Q: What does PBEsol give for LiEuTi₂O₆ (space group R3)?
A: The energy to promote an f electron to empty band states (Hubbard-I limit) is 8.0 eV.